Computed values

Ga4Se3S5 [P1] by LDA -> V/N 21.4 Å3/atom